Relaxed structures from a DFT study of the Ti-terminated C49 TiSi2(010) / 7 atomic planes of Ta-terminated rock-salt TaN(111) / Ti-terminated C49 TiSi2(010) junction

They can include metastable forms and reference structures, such as a clean host or a free molecule. Learned potentials proposed many of the starting structures, and made any amorphous part.

The stack (N36Si96Ta48Ti64), relaxed in r2SCAN under constraints:
244
Lattice="8.045 0 0 1.9167 12.5007 0 0 0 45" pbc="T T F"
Ti 4.023 0 6.5
Ti 7.279 1.563 6.5
Ti 2.49 3.125 6.5
Ti 5.747 4.688 6.5
Ti 0.958 6.25 6.5
Ti 4.215 7.813 6.5
Ti 7.471 9.376 6.5
Ti 2.683 10.938 6.5
Si 1.628 0.781 7.117
Si 4.885 2.344 7.117
Si 8.141 3.906 7.117
Si 3.353 5.469 7.117
Si 6.609 7.032 7.117
Si 1.821 8.594 7.117
Si 5.077 10.157 7.117
Si 8.333 11.719 7.117
Si 0 0 8.677
Si 3.256 1.563 8.677
Si 6.513 3.125 8.677
Si 1.724 4.688 8.677
Si 4.981 6.25 8.677
Si 8.237 7.813 8.677
Si 3.449 9.376 8.677
Si 6.705 10.938 8.677
Ti 5.651 0.781 9.294
Ti 0.862 2.344 9.294
Ti 4.119 3.906 9.294
Ti 7.375 5.469 9.294
Ti 2.587 7.032 9.294
Ti 5.843 8.594 9.294
Ti 9.1 10.157 9.294
Ti 4.311 11.719 9.294
Si 1.614 0.767 11.314
Si 7.27 1.559 11.258
Si 4.878 2.333 11.303
Si 2.492 3.126 11.252
Si 8.15 3.92 11.302
Si 5.758 4.695 11.26
Si 3.367 5.481 11.315
Si 0.973 6.268 11.282
Si 6.626 7.04 11.342
Si 4.223 7.814 11.305
Si 1.83 8.599 11.348
Si 7.471 9.373 11.301
Si 5.067 10.147 11.348
Si 2.674 10.933 11.301
Si 8.315 11.711 11.34
Si 5.923 12.483 11.278
Ti 3.214 1.555 13.241
Ti 6.52 3.136 13.241
Ti 1.775 4.695 13.24
Ti 7.994 0.015 13.278
Ti 5.034 6.224 13.277
Ti 8.272 7.846 13.303
Ti 3.442 9.376 13.302
Ti 6.665 10.898 13.301
Si 0.838 2.367 13.822
Si 4.154 3.878 13.839
Si 5.522 0.763 13.928
Si 7.52 5.505 13.972
Si 2.647 7.017 14.122
Si 5.839 8.529 14.141
Si 9.079 10.207 14.112
Si 4.25 11.735 14.096
Si 7.2 1.615 15.387
Si 2.502 3.108 15.37
Si 5.834 4.638 15.407
Si 7.463 9.377 15.834
Ti 1.463 0.898 15.914
Ti 4.867 2.358 15.927
Ti 8.198 3.9 15.93
Ti 3.494 5.328 15.937
Ti 6.765 6.915 16.033
Ti 1.918 8.657 15.988
Ti 4.985 10.119 15.975
Ti 8.128 11.837 15.97
Si 2.591 11.049 16.099
Si 3.796 0.011 16.283
Si 1.172 6.301 16.275
Si 4.278 7.709 16.311
Ta 2.597 2.992 18.044
Ta 7.774 2.016 18.081
Ta 5.423 4.126 18.113
Ta 8.611 8.25 18.316
Ta 3.498 9.382 18.323
Ta 6.383 10.507 18.29
Ta 4.057 12.468 18.35
Ta 4.938 0.997 18.442
Ta 8.191 5.181 18.41
Ta 2.941 6.326 18.387
Ta 9.243 11.401 18.37
Ta 5.767 7.328 18.49
N 1.977 4.68 19.35
N 6.732 0.751 19.51
N 4.266 2.944 19.493
N 7.123 3.611 19.533
N 1.401 1.704 19.582
N 4.686 5.794 19.594
N 5.242 9.177 19.619
N 2.932 11.116 19.611
N 7.545 7.065 19.701
N 2.351 8.038 19.682
N 8.108 9.958 19.655
N 5.711 11.998 19.719
Ta 6.554 5.419 20.641
Ta 3.289 1.375 20.708
Ta 0.933 3.485 20.782
Ta 1.278 6.419 20.783
Ta 7.571 11.755 20.759
Ta 0.202 0.26 20.912
Ta 5.943 2.355 20.88
Ta 3.501 4.489 20.863
Ta 4.272 7.62 20.865
Ta 1.858 9.725 20.911
Ta 6.847 8.678 21.044
Ta 4.467 10.683 21.038
N 7.793 2.076 21.983
N 5.355 4.218 21.97
N 2.074 0.069 22.057
N 2.518 2.814 22.12
N 8.143 5.135 22.145
N 2.962 6.352 22.093
N 5.888 6.973 22.132
N 8.752 8.191 22.081
N 6.332 10.511 22.106
N 4.859 0.756 22.169
N 9.102 11.249 22.243
N 3.495 9.107 22.255
Ta 4.383 2.643 23.187
Ta 2.003 4.648 23.182
Ta 6.731 0.565 23.314
Ta 6.992 3.6 23.314
Ta 2.907 10.97 23.345
Ta 4.578 5.705 23.36
Ta 7.573 6.906 23.443
Ta 5.349 8.837 23.362
Ta 7.917 9.841 23.444
Ta 1.279 1.57 23.466
Ta 5.561 11.951 23.518
Ta 2.296 7.907 23.584
N 3.139 1.328 24.506
N 6.499 5.288 24.543
N 1.305 6.261 24.524
N 5.919 2.21 24.615
N 0.742 3.367 24.571
N 3.608 4.149 24.606
N 4.165 7.531 24.631
N 7.449 11.621 24.644
N 0.202 0.074 24.715
N 1.727 9.715 24.692
N 4.584 10.382 24.733
N 6.873 8.646 24.875
Ta 3.083 5.997 25.736
Ta 5.909 6.999 25.839
Ta 8.704 8.145 25.816
Ta 3.912 12.328 25.784
Ta 4.793 0.858 25.876
Ta 7.652 1.925 25.856
Ta 2.467 2.818 25.936
Ta 5.352 3.944 25.902
Ta 8.284 5.076 25.909
Ta 3.427 9.2 26.112
Ta 9.121 11.309 26.145
Ta 6.253 10.333 26.182
Si 3.137 0.814 27.942
Si 4.572 5.617 27.915
Si 7.678 7.024 27.951
Si 6.259 2.277 28.127
Ti 6.932 4.669 28.237
Ti 2.085 6.411 28.192
Ti 0.722 1.488 28.256
Ti 3.865 3.207 28.251
Ti 5.356 7.998 28.289
Ti 8.697 9.426 28.295
Ti 3.983 10.968 28.299
Ti 7.387 12.428 28.312
Si 1.387 3.948 28.391
Si 3.016 8.688 28.818
Si 9.695 11.71 28.839
Si 6.348 10.217 28.856
Si 4.599 1.59 30.129
Si 7.815 3.119 30.114
Si 3.011 4.797 30.084
Si 6.202 6.308 30.103
Si 1.411 0.062 30.298
Si 1.33 7.821 30.254
Si 4.696 9.448 30.386
Si 8.011 10.958 30.403
Ti 6.984 0.809 30.948
Ti 2.185 2.427 30.925
Ti 5.407 3.949 30.924
Ti 8.623 5.479 30.923
Ti 3.816 7.102 30.949
Ti 7.074 8.63 30.986
Ti 2.329 10.19 30.985
Ti 5.636 11.771 30.985
Si 5.319 0.058 32.912
Si 2.926 0.843 32.947
Si 0.535 1.614 32.886
Si 6.176 2.393 32.925
Si 3.782 3.179 32.878
Si 1.379 3.952 32.924
Si 7.02 4.726 32.878
Si 4.627 5.511 32.92
Si 2.224 6.286 32.884
Si 7.876 7.057 32.943
Si 5.482 7.845 32.911
Si 8.745 9.406 32.924
Si 3.972 10.992 32.923
Si 3.092 8.63 32.966
Si 6.358 10.199 32.974
Si 9.625 11.766 32.967
Ti 1.282 0.043 34.932
Ti 4.539 1.606 34.932
Ti 7.795 3.169 34.932
Ti 3.007 4.731 34.932
Ti 6.263 6.294 34.932
Ti 1.475 7.856 34.932
Ti 4.731 9.419 34.932
Ti 7.988 10.981 34.932
Si 6.933 0.825 35.548
Si 2.144 2.387 35.548
Si 5.401 3.95 35.548
Si 8.657 5.512 35.548
Si 3.869 7.075 35.548
Si 7.125 8.638 35.548
Si 2.337 10.2 35.548
Si 5.593 11.763 35.548
Si 5.305 0.043 37.109
Si 0.516 1.606 37.109
Si 3.773 3.169 37.109
Si 7.029 4.731 37.109
Si 2.241 6.294 37.109
Si 5.497 7.856 37.109
Si 8.754 9.419 37.109
Si 3.965 10.981 37.109
Ti 2.911 0.825 37.725
Ti 6.167 2.387 37.725
Ti 1.378 3.95 37.725
Ti 4.635 5.512 37.725
Ti 7.891 7.075 37.725
Ti 3.103 8.638 37.725
Ti 6.359 10.2 37.725
Ti 9.616 11.763 37.725

The stack (N36Si96Ta48Ti64), relaxed in r2SCAN under constraints:
244
Lattice="8.045 0 0 1.9167 12.5007 0 0 0 45" pbc="T T F"
Ti 4.023 0 6.5
Ti 7.279 1.563 6.5
Ti 2.49 3.125 6.5
Ti 5.747 4.688 6.5
Ti 0.958 6.25 6.5
Ti 4.215 7.813 6.5
Ti 7.471 9.376 6.5
Ti 2.683 10.938 6.5
Si 1.628 0.781 7.117
Si 4.885 2.344 7.117
Si 8.141 3.906 7.117
Si 3.353 5.469 7.117
Si 6.609 7.032 7.117
Si 1.821 8.594 7.117
Si 5.077 10.157 7.117
Si 8.333 11.719 7.117
Si 0 0 8.677
Si 3.256 1.563 8.677
Si 6.513 3.125 8.677
Si 1.724 4.688 8.677
Si 4.981 6.25 8.677
Si 8.237 7.813 8.677
Si 3.449 9.376 8.677
Si 6.705 10.938 8.677
Ti 5.651 0.781 9.294
Ti 0.862 2.344 9.294
Ti 4.119 3.906 9.294
Ti 7.375 5.469 9.294
Ti 2.587 7.032 9.294
Ti 5.843 8.594 9.294
Ti 9.1 10.157 9.294
Ti 4.311 11.719 9.294
Si 5.747 4.688 11.248
Si 1.611 0.771 11.34
Si 7.264 1.544 11.276
Si 4.871 2.33 11.311
Si 2.481 3.116 11.256
Si 8.134 3.896 11.296
Si 3.363 5.482 11.297
Si 0.968 6.258 11.256
Si 6.627 7.048 11.312
Si 4.231 7.832 11.278
Si 1.838 8.605 11.342
Si 7.479 9.382 11.306
Si 5.085 10.166 11.349
Si 2.682 10.939 11.306
Si 8.323 11.711 11.35
Si 5.929 12.494 11.306
Ti 6.473 3.109 13.242
Ti 1.723 4.683 13.233
Ti 5.03 6.262 13.233
Ti 3.204 1.576 13.276
Ti 8.292 7.806 13.284
Ti 3.491 9.407 13.301
Ti 6.701 10.931 13.314
Ti 9.911 12.486 13.309
Si 4.091 3.932 13.808
Si 7.405 5.446 13.815
Si 0.737 2.319 13.942
Si 2.727 7.058 13.935
Si 5.572 0.784 14.072
Si 5.906 8.576 14.113
Si 9.142 10.122 14.159
Si 4.266 11.764 14.172
Si 5.739 4.704 15.345
Si 2.416 3.178 15.377
Si 1.042 6.194 15.372
Ti 4.757 2.478 15.901
Ti 8.093 3.916 15.92
Ti 3.374 5.454 15.898
Ti 6.781 6.895 15.914
Ti 1.477 0.936 16.011
Ti 2.021 8.458 15.988
Ti 5.152 10.173 16.006
Si 2.686 10.945 16.032
Ti 8.221 11.672 15.99
Si 7.089 1.532 16.063
Si 7.562 9.263 16.116
Si 3.944 0.084 16.25
Si 4.451 7.788 16.273
Ta 2.875 3.646 18.01
Ta 5.691 4.742 18.03
Ta 8.576 5.802 18.059
Ta 5.282 1.471 18.314
Ta 8.087 2.595 18.339
Ta 3.773 9.694 18.348
Ta 6.666 10.865 18.336
Ta 9.56 12.006 18.32
Ta 2.469 0.399 18.44
Ta 3.34 6.718 18.395
Ta 6.151 7.8 18.389
Ta 8.948 8.803 18.387
N 3.436 2.018 19.349
N 6.337 3.129 19.443
N 6.856 5.93 19.444
N 1.196 3.933 19.461
N 1.976 10.261 19.546
N 3.994 4.953 19.574
N 1.566 7.08 19.616
N 4.882 11.19 19.648
N 0.734 0.709 19.707
N 4.434 8.012 19.714
N 7.277 9.157 19.723
N 7.816 12.09 19.677
Ta 6.863 1.272 20.622
Ta 4.591 3.149 20.709
Ta 4.108 0.277 20.755
Ta 7.541 4.4 20.836
Ta 2.096 5.3 20.807
Ta 2.706 8.59 20.836
Ta 5.485 9.528 20.797
Ta 1.846 2.175 20.867
Ta 7.851 7.288 20.883
Ta 5.233 6.344 20.953
Ta 3.117 11.409 20.981
Ta 8.444 10.485 21.06
N 8.033 2.478 21.97
N 5.725 4.501 21.99
N 6.565 11.001 22.032
N 2.454 0.277 22.092
N 5.297 1.507 22.148
N 2.978 3.798 22.056
N 3.319 6.768 22.078
N 9.429 12.179 22.059
N 6.181 7.917 22.206
N 9.088 8.626 22.187
N 8.617 5.874 22.278
N 3.908 9.734 22.285
Ta 3.391 1.959 23.152
Ta 1.095 3.977 23.17
Ta 0.782 0.911 23.288
Ta 6.733 6.071 23.34
Ta 7.399 9.314 23.35
Ta 2.066 10.314 23.314
Ta 6.435 3.002 23.366
Ta 4.147 5.126 23.373
Ta 7.77 12.2 23.433
Ta 5.019 11.172 23.542
Ta 4.487 8.016 23.559
Ta 1.748 7.123 23.663
N 4.065 0.354 24.493
N 6.952 1.287 24.531
N 4.634 3.264 24.532
N 2.3 5.231 24.514
N 1.791 2.426 24.574
N 7.552 4.392 24.589
N 3.178 11.603 24.622
N 7.917 7.492 24.655
N 2.729 8.745 24.686
N 5.634 9.384 24.737
N 5.303 6.414 24.835
N 8.509 10.417 24.816
Ta 2.316 0.605 25.72
Ta 3.461 6.699 25.8
Ta 6.667 10.973 25.792
Ta 9.462 12.077 25.826
Ta 5.187 1.503 25.899
Ta 8.09 2.633 25.892
Ta 2.946 3.733 25.935
Ta 5.801 4.583 25.868
Ta 8.666 5.665 25.895
Ta 3.899 9.869 26.096
Ta 6.307 7.785 26.164
Ta 9.14 8.771 26.164
Si 0.846 0.965 27.907
Si 7.712 12.066 27.934
Si 2.299 5.76 27.968
Si 7.23 4.322 28.091
Ti 3.336 0.172 28.181
Ti 6.54 1.925 28.232
Si 4.043 2.641 28.344
Ti 1.563 3.371 28.26
Ti 4.72 5.1 28.276
Ti 8.023 6.672 28.33
Ti 3.368 8.115 28.293
Ti 6.704 9.667 28.292
Ti 1.989 11.084 28.271
Si 5.709 7.382 28.843
Si 4.332 10.397 28.813
Si 9.05 8.876 28.857
Si 7.281 0.278 30.091
Si 2.437 1.793 30.083
Si 5.654 3.461 30.108
Si 0.84 5.002 30.136
Si 6.021 11.269 30.246
Si 4.029 6.531 30.303
Si 7.386 8.135 30.409
Si 2.658 9.645 30.384
Ti 4.861 1.103 30.928
Ti 8.073 2.636 30.924
Ti 3.252 4.163 30.934
Ti 3.537 11.988 30.948
Ti 6.496 5.781 30.952
Ti 1.719 7.323 30.99
Ti 5.023 8.901 30.989
Ti 8.324 10.461 30.986
Si 3.213 0.303 32.888
Si 0.81 1.076 32.923
Si 6.463 1.863 32.882
Si 4.059 2.636 32.928
Si 1.655 3.409 32.882
Si 7.306 4.196 32.927
Si 4.902 4.974 32.891
Si 8.162 6.531 32.916
Si 3.38 8.099 32.929
Si 6.653 9.685 32.928
Si 1.87 11.246 32.913
Si 7.522 12.032 32.948
Si 2.51 5.747 32.952
Si 5.773 7.325 32.972
Si 9.04 8.892 32.979
Si 4.261 10.461 32.969
Ti 7.219 0.295 34.936
Ti 2.43 1.858 34.936
Ti 5.687 3.42 34.936
Ti 0.898 4.983 34.936
Ti 4.155 6.546 34.936
Ti 7.411 8.108 34.936
Ti 2.622 9.671 34.936
Ti 5.879 11.233 34.936
Si 4.824 1.077 35.552
Si 8.081 2.639 35.552
Si 3.292 4.202 35.552
Si 6.549 5.764 35.552
Si 1.76 7.327 35.552
Si 5.017 8.889 35.552
Si 8.273 10.452 35.552
Si 3.485 12.015 35.552
Si 3.196 0.295 37.113
Si 6.453 1.858 37.113
Si 1.664 3.42 37.113
Si 4.921 4.983 37.113
Si 8.177 6.546 37.113
Si 3.389 8.108 37.113
Si 6.645 9.671 37.113
Si 1.856 11.233 37.113
Ti 0.802 1.077 37.73
Ti 4.058 2.639 37.73
Ti 7.315 4.202 37.73
Ti 2.526 5.764 37.73
Ti 5.783 7.327 37.73
Ti 9.039 8.889 37.73
Ti 4.251 10.452 37.73
Ti 7.507 12.015 37.73

The stack (N36Si96Ta48Ti64), relaxed in r2SCAN under constraints:
244
Lattice="8.045 0 0 1.9167 12.5007 0 0 0 45" pbc="T T F"
Ti 4.023 0 6.5
Ti 7.279 1.563 6.5
Ti 2.49 3.125 6.5
Ti 5.747 4.688 6.5
Ti 0.958 6.25 6.5
Ti 4.215 7.813 6.5
Ti 7.471 9.376 6.5
Ti 2.683 10.938 6.5
Si 1.628 0.781 7.117
Si 4.885 2.344 7.117
Si 8.141 3.906 7.117
Si 3.353 5.469 7.117
Si 6.609 7.032 7.117
Si 1.821 8.594 7.117
Si 5.077 10.157 7.117
Si 8.333 11.719 7.117
Si 0 0 8.677
Si 3.256 1.563 8.677
Si 6.513 3.125 8.677
Si 1.724 4.688 8.677
Si 4.981 6.25 8.677
Si 8.237 7.813 8.677
Si 3.449 9.376 8.677
Si 6.705 10.938 8.677
Ti 5.651 0.781 9.294
Ti 0.862 2.344 9.294
Ti 4.119 3.906 9.294
Ti 7.375 5.469 9.294
Ti 2.587 7.032 9.294
Ti 5.843 8.594 9.294
Ti 9.1 10.157 9.294
Ti 4.311 11.719 9.294
Si 0.958 6.247 11.248
Si 4.218 7.817 11.248
Si 4.026 0.003 11.307
Si 1.626 0.78 11.348
Si 7.272 1.559 11.309
Si 4.87 2.332 11.347
Si 2.476 3.11 11.288
Si 8.124 3.89 11.323
Si 5.737 4.673 11.259
Si 3.345 5.456 11.3
Si 6.611 7.03 11.289
Si 1.832 8.607 11.301
Si 7.484 9.39 11.263
Si 5.095 10.172 11.321
Si 2.695 10.954 11.29
Si 8.346 11.729 11.348
Ti 1.679 4.692 13.243
Ti 4.972 6.241 13.231
Ti 8.261 7.824 13.237
Ti 3.498 9.375 13.244
Ti 0.023 0.032 13.314
Ti 3.226 1.532 13.307
Ti 6.457 3.121 13.302
Ti 6.757 10.935 13.301
Si 7.337 5.473 13.842
Si 2.591 7.029 13.825
Si 5.898 8.585 13.836
Si 3.983 3.886 13.966
Si 9.242 10.184 13.989
Si 5.634 0.769 14.206
Si 0.815 2.392 14.155
Si 4.345 11.686 14.155
Si 5.658 4.743 15.445
Si 0.955 6.234 15.38
Si 4.25 7.809 15.365
Si 7.568 9.311 15.447
Ti 3.338 5.556 15.9
Ti 6.635 7.031 15.89
Ti 1.875 8.516 15.92
Ti 1.642 0.819 16.025
Si 7.212 1.586 15.998
Ti 4.718 2.451 15.997
Ti 7.957 4.03 15.979
Ti 5.234 10.022 15.966
Ti 8.453 11.597 16.03
Si 5.973 12.46 16.107
Si 2.831 10.915 16.275
Si 2.331 3.254 16.373
Ta 4.116 7.501 18.007
Ta 1.213 6.471 18.051
Ta 6.925 8.697 18.118
Ta 6.409 5.346 18.15
Ta 0.213 0.246 18.337
Ta 3.136 1.372 18.33
Ta 6.019 2.348 18.369
Ta 1.676 9.73 18.368
Ta 4.466 10.823 18.402
Ta 7.276 11.82 18.446
Ta 0.775 3.357 18.475
Ta 3.577 4.399 18.46
N 3.487 9.12 19.297
N 8.62 8.164 19.364
N 8.063 5.337 19.547
N 2.86 6.412 19.489
N 5.788 7.374 19.511
N 7.741 1.936 19.648
N 5.371 4.03 19.572
N 6.271 10.305 19.585
N 1.919 0.159 19.723
N 2.494 2.863 19.658
N 9.012 11.6 19.732
N 4.845 1.143 19.759
Ta 1.877 4.831 20.626
Ta 4.66 5.86 20.604
Ta 5.628 12.114 20.733
Ta 7.105 3.776 20.773
Ta 2.264 8.055 20.761
Ta 5.003 9.136 20.796
Ta 8.108 9.933 20.761
Ta 2.82 10.987 20.775
Ta 7.505 7.108 20.868
Ta 4.093 2.909 20.982
Ta 6.595 0.857 21.119
Ta 1.284 1.838 21.117
N 1.247 6.455 21.82
N 6.361 5.528 21.949
N 4.093 7.545 21.933
N 0.382 0.108 21.983
N 3.523 4.741 22.142
N 6.776 8.943 22.128
N 7.376 11.776 22.054
N 3.163 1.307 22.152
N 5.874 2.703 22.222
N 0.662 3.799 22.197
N 4.558 10.917 22.175
N 1.556 10.102 22.291
Ta 5.879 7.328 23.231
Ta 8.626 8.409 23.223
Ta 3.372 9.369 23.163
Ta 2.421 3.191 23.289
Ta 2.759 6.586 23.335
Ta 4.94 1.1 23.43
Ta 8.08 5.538 23.382
Ta 7.643 2.242 23.451
Ta 5.265 4.39 23.536
Ta 6.268 10.69 23.516
Ta 9.081 11.747 23.522
Ta 1.838 0.322 23.571
N 2.914 11.085 24.447
N 4.525 6.24 24.472
N 5.138 9.086 24.496
N 8.063 10.063 24.505
N 4.184 2.859 24.645
N 7.084 3.968 24.634
N 1.749 5.053 24.573
N 7.433 7.322 24.694
N 2.207 8.248 24.654
N 1.313 2.096 24.823
N 5.584 12.487 24.754
N 6.465 1.209 24.948
Ta 3.511 4.785 25.748
Ta 6.304 5.826 25.743
Ta 1.738 9.994 25.83
Ta 4.575 10.904 25.801
Ta 1.081 6.857 25.9
Ta 3.966 7.781 25.873
Ta 6.847 8.972 25.923
Ta 7.391 12.024 25.89
Ta 0.209 0.67 25.972
Ta 3.021 1.69 26.141
Ta 0.674 3.85 26.097
Ta 5.826 2.814 26.194
Si 4.694 5.849 27.825
Si 6.093 10.69 28.034
Si 2.946 9.088 28.092
Ti 7.049 5.046 28.249
Ti 2.313 6.59 28.238
Ti 5.389 8.255 28.199
Ti 8.48 9.827 28.211
Ti 3.65 11.564 28.198
Ti 5.017 0.599 28.289
Ti 8.336 2.056 28.305
Ti 3.616 3.55 28.283
Si 7.847 7.416 28.32
Si 9.288 12.202 28.418
Si 2.664 1.302 28.811
Si 1.298 4.33 28.799
Si 5.983 2.852 28.852
Si 1.403 8.274 30.048
Si 4.51 9.869 30.025
Si 6.137 6.663 30.093
Si 7.704 11.391 30.159
Si 1.013 0.46 30.292
Si 2.98 5.166 30.267
Si 4.339 2.044 30.377
Si 7.661 3.588 30.379
Ti 6.726 1.23 30.943
Ti 8.553 5.939 30.908
Ti 3.759 7.517 30.914
Ti 6.959 9.031 30.876
Ti 2.114 10.628 30.889
Ti 5.367 12.189 30.921
Ti 1.974 2.811 30.97
Ti 5.279 4.368 30.972
Si 8.578 9.833 32.849
Si 5.122 0.451 32.886
Si 2.734 1.239 32.943
Si 0.341 2.021 32.902
Si 3.613 3.6 32.903
Si 1.223 4.381 32.942
Si 6.883 5.169 32.883
Si 4.488 5.947 32.924
Si 2.096 6.724 32.859
Si 7.74 7.5 32.893
Si 5.345 8.283 32.851
Si 2.94 9.058 32.892
Si 6.181 10.611 32.893
Si 3.781 11.391 32.864
Si 9.433 12.169 32.924
Si 6 2.809 32.95
Ti 1.117 0.464 34.903
Ti 4.374 2.027 34.903
Ti 7.63 3.589 34.903
Ti 2.842 5.152 34.903
Ti 6.098 6.714 34.903
Ti 1.31 8.277 34.903
Ti 4.566 9.84 34.903
Ti 7.823 11.402 34.903
Si 6.768 1.245 35.52
Si 1.98 2.808 35.52
Si 5.236 4.371 35.52
Si 8.493 5.933 35.52
Si 3.704 7.496 35.52
Si 6.96 9.058 35.52
Si 2.172 10.621 35.52
Si 5.428 12.184 35.52
Si 5.14 0.464 37.08
Si 0.351 2.027 37.08
Si 3.608 3.589 37.08
Si 6.864 5.152 37.08
Si 2.076 6.714 37.08
Si 5.332 8.277 37.08
Si 8.589 9.84 37.08
Si 3.8 11.402 37.08
Ti 2.746 1.245 37.697
Ti 6.002 2.808 37.697
Ti 1.214 4.371 37.697
Ti 4.47 5.933 37.697
Ti 7.726 7.496 37.697
Ti 2.938 9.058 37.697
Ti 6.194 10.621 37.697
Ti 9.451 12.184 37.697
